| formula | space group | system | functional | remark | result |
|---|---|---|---|---|---|
| rhombohedral ordered In₀.₇₅Al₀.₂₅Sb | R3m | Se_{Sb} center (site 2 of 8), 12.5% Se | DFT (r2SCAN) | - | lattice constant a 4.588 Å; lattice constant c 88.57 Å; mean distance from the doped site to its 4 nearest neighbours 2.758 Å; change in volume per atom -0.340 % |
| cubic Ti₆PtSn | Pm3̄ | Zn_{Pt} center, 1 in 4 | PBEsol+SOC | doubtful: it includes the strain energy of another functional's geometry | substitution energy 1.95 eV |
| triclinic ordered HfSSe₀.₅Te₀.₅ | P1 | neutral Liᵢ center, 24-atom cell, from the pure elements | MACE-MPA-0 (machine-learned potential) | doubtful: it includes the strain energy of another functional's geometry | formation energy -1.51 eV |
| monoclinic Sc₅ZrP₆ | C2/m | (010) face, 16.7 Å film | DFT (r2SCAN) | - | density of states within about 0.2 eV of the Fermi level 0.197 states/eV per atom |
| orthorhombic SrNbNO₂ | Ima2 | As_{N} center, 1 in 6 | DFT (r2SCAN) | - | substitution energy 3.44 eV |
| trigonal Pd₆Ge₂S | P31m | neutral V_{Pd} center (4-fold site), 27-atom cell | HISS | - | density of states within about 0.4 eV of the Fermi level 0.300 states/eV per atom |
| triclinic Sn₂HgBi₂ | P1̄ | (001) face, 11.5 Å film | optB86b-vdW | doubtful: it includes the strain energy of another functional's geometry | surface energy 0.61 J/m² |
| trigonal Ta₄MoSi₃C₈ | P3m1 | B_{C} center (site 4 of 8), 1 in 24 | hybrid DFT (HSE06) | - | density of states within about 0.4 eV of the Fermi level 0.320 states/eV per atom |